First-principles data

Calculations on Hg at the Al position (Hg$_\text{Al}$) in 2H-AlN (charge +1, spin 1, about Cs symmetry, nucleus: Hg with 4 N at 2.11 to 2.26 Å, part of the defect, 2.26 Å from the atom with the most spin) with r2SCAN on HSE06 geometries (remark: the isotropic part lacks core polarization) yield a ¹⁹⁹Hg isotropic hyperfine coupling constant A$_{iso}$ of -1127 MHz and an anisotropic ¹⁹⁹Hg hyperfine constant b (A∥ = a + 2b) of -41.0 MHz. Calculations on Hg at the Hf position (Hg$_\text{Hf}$) in baddeleyite-type HfO$_2$ (charge -3, spin 1/2, about C1 symmetry, nucleus: Hg with 6 O at 2.28 to 2.59 Å, part of the defect and with the most spin) with r2SCAN on HSE06 geometries (remark: this charge is never the stable one; the isotropic part lacks core polarization) yield a ¹⁹⁹Hg isotropic hyperfine coupling constant A$_{iso}$ of 31761 MHz and an anisotropic ¹⁹⁹Hg hyperfine constant b (A∥ = a + 2b) of 12.6 MHz. With r2SCAN on HSE06 geometries, we obtain for Hg at the Ti position (Hg$_\text{Ti}$) in antiferrodistortive O$_3$SrTi (charge -1, spin 1/2, about C1 symmetry, nucleus: Hg with 6 O at 2.09 to 2.26 Å, part of the defect and with the most spin) (remark: this charge is never the stable one; some of the distortion may be the host's own; the isotropic part lacks core polarization) a ¹⁹⁹Hg isotropic hyperfine coupling constant A$_{iso}$ of -1220 MHz and an anisotropic ¹⁹⁹Hg hyperfine constant b (A∥ = a + 2b) of -152 MHz.